Simulation summary

formula, space group, system, theory, remark, calculated band gap [eV], expt.
rhombohedral LaFeO₃, -, -, MS-PBEl, -, 0.00, -
HfO2, P42/nmc, "(101) surface, 8.8 Å film", HISS+SOC, -, 6.78, "bulk HfO2 (monoclinic, P21/c): band gap 5.7 eV"
(001)-oriented cubic Na₃NbSe₄ surface, "I-43m, #217", 14.7 Å thick film, r²SCAN, -, 1.67, -
rhombohedral Cu₂MoCl₆, "R-3, #148", "free-standing 2D crystal, layer count 1", LDA, -, 0.00, -
Cd2HgTe3, Cc, -, GGA-PBEsol, doubtful: the gap is so narrow that the bands may be crossed or inverted, 0.14, -
(101)-oriented tetragonal Ta₂Mo₃ surface, "P4/mmm, #123", 12.5 Å thick film, HSE12s, -, 0.00, -
MgHgZnS3, Imm2, "(100) surface, 7.9 Å film", HSE12s, -, 2.57, -
(100)-oriented tetragonal Pd₄Au₅ surface, "I4/mmm, #139", 4.3 Å thick film, GGA-PBEsol, -, 0.00, -
(010)-oriented monoclinic CuIn₃ surface, "P2₁/m, #11", 11.8 Å thick film, HSE06, -, 0.00, -
tetragonal V₆Cr₃MoAl₂, "I4mm, #107", -, HSE06, -, 0.00, -
(101)-oriented tetragonal Nb₅VW₄ surface, "P4/mmm, #123", 9.4 Å thick film, HSE06, -, 0.00, -
(11-20)-oriented rhombohedral Pb₄SSe₂Te surface, "R3m, #160", 8.7 Å thick film, HSE03, -, 1.59, -